First-principles data

- amorphous In-Ga-Zn oxide (In:Ga:Zn = 2:3:1), Ga atom (neighbours O at 1.82, 1.85, 1.88 and 1.89 Å; nearest metal Ga at 2.79 Å), defect-free, quenched sample 7: r2SCAN meta-GGA (remark: not checked against measurements; a learned potential made the glass) initial-state Ga 1s binding-energy shift (relative to its element's mean in the defect-free film) -0.44 eV
- Ga2O3 in the amorphous phase, Ga atom (bonded to 4 O; 2.88 Å from the defect) at interstitial H (charge -1; as a hydroxyl; nearest metals Ga at 2.4 Å, Ga at 2.4 Å, Ga at 2.9 Å, Ga at 3.3 Å and Ga at 3.4 Å): r2SCAN meta-GGA (remark: not checked against measurements; a learned potential made the glass; metals trap two of the electrons; includes a lasting rearrangement of the glass; without the cell's charged background, about 0.2 eV higher per unit of positive charge; with the core hole its sign may differ) initial-state Ga 1s binding-energy shift (relative to its element's mean in the defect-free film) 0.19 eV, initial-state Ga 1s binding-energy shift (relative to the same atom without the defect) 0.06 eV
- amorphous In-Ga oxide (In:Ga = 1:5), Ga atom (bonded to 4 O; 3.60 Å from the defect) at an O vacancy (charge 0; the missing O was bonded to 1 In and 2 Ga; nearest metals Ga at 1.5 Å, Ga at 1.7 Å, In at 2.2 Å, Ga at 3.5 Å and Ga at 3.6 Å): r2SCAN meta-GGA (remark: not checked against measurements; a learned potential made the glass; with the core hole its sign may differ) initial-state Ga 1s binding-energy shift (relative to its element's mean in the defect-free film) -0.24 eV, initial-state Ga 1s binding-energy shift (relative to the same atom without the defect) 0.01 eV
- amorphous GaZnO_x (Ga/Zn = 1/1), Ga atom (bonded to 4 O; 3.93 Å from the defect) at interstitial H (charge -1; as H on metal; nearest metals Zn at 1.7 Å, Ga at 1.8 Å, Zn at 3.1 Å, Zn at 3.2 Å and Ga at 3.2 Å): r2SCAN meta-GGA (remark: not checked against measurements; a learned potential made the glass; usually not the lowest form at this charge; without the cell's charged background, about 0.2 eV higher per unit of positive charge; with the core hole its sign may differ) initial-state Ga 1s binding-energy shift (relative to its element's mean in the defect-free film) -0.03 eV, initial-state Ga 1s binding-energy shift (relative to the same atom without the defect) -0.08 eV
- amorphous In-Ga oxide (In:Ga = 1:1), Ga atom (bonded to 5 O and 1 H; to 5 O without the defect; 1.73 Å from the defect) at interstitial H (charge -1; as H on metal; nearest metals Ga at 1.5 Å, Ga at 1.7 Å, Ga at 2.9 Å, In at 3.0 Å and In at 3.3 Å): r2SCAN meta-GGA (remark: not checked against measurements; a learned potential made the glass; usually not the lowest form at this charge; without the cell's charged background, about 0.2 eV higher per unit of positive charge; with the core hole its sign may differ) initial-state Ga 1s binding-energy shift (relative to its element's mean in the defect-free film) -0.19 eV, initial-state Ga 1s binding-energy shift (relative to the same atom without the defect) -0.06 eV
- amorphous InGaZnO4, Ga atom (bonded to 4 O; 2.72 Å from the defect) at an O vacancy (charge +2; the missing O was bonded to 1 In and 2 Zn; nearest metals Zn at 2.0 Å, In at 2.2 Å, Zn at 2.4 Å, Ga at 2.7 Å and Ga at 2.7 Å): r2SCAN meta-GGA (remark: not checked against measurements; a learned potential made the glass; without the cell's charged background, about 0.2 eV higher per unit of positive charge; with the core hole its sign may differ) initial-state Ga 1s binding-energy shift (relative to its element's mean in the defect-free film) -0.15 eV, initial-state Ga 1s binding-energy shift (relative to the same atom without the defect) -0.16 eV
- amorphous phase of In-Ga-Zn-O with 1:2:1 cation stoichiometry, Ga atom (bonded to 5 O; to 4 O without the defect; 3.84 Å from the defect) at an O vacancy (charge +2; the missing O was bonded to 1 In, 2 Ga and 1 Zn; nearest metals In at 2.2 Å, Ga at 2.3 Å, Ga at 2.3 Å, Zn at 2.4 Å and Ga at 3.2 Å): r2SCAN meta-GGA (remark: not checked against measurements; a learned potential made the glass; includes a lasting rearrangement of the glass; without the cell's charged background, about 0.2 eV higher per unit of positive charge; with the core hole its sign may differ) initial-state Ga 1s binding-energy shift (relative to its element's mean in the defect-free film) 0.19 eV, initial-state Ga 1s binding-energy shift (relative to the same atom without the defect) 0.01 eV
- amorphous GaZnO_x (Ga/Zn = 1/5), Ga atom (bonded to 4 O; 2.54 Å from the defect) at an O vacancy with one H 2.4 Å away (charge -1; as H on metal; the missing O was bonded to 4 Zn; the metals nearest to the vacant site are Zn at 1.6 Å, Zn at 1.6 Å, Zn at 1.8 Å, Zn at 2.3 Å and Zn at 3.2 Å): r2SCAN meta-GGA (remark: not checked against measurements; a learned potential made the glass; the structure isn't a minimum in HSE06; it may ionize in a larger cell; metals trap two of the electrons, and in HSE06 such forms are almost never as stable as charge +1; without the cell's charged background, about 0.2 eV higher per unit of positive charge; with the core hole its sign may differ) initial-state Ga 1s binding-energy shift (relative to its element's mean in the defect-free film) 0.10 eV, initial-state Ga 1s binding-energy shift (relative to the same atom without the defect) -0.19 eV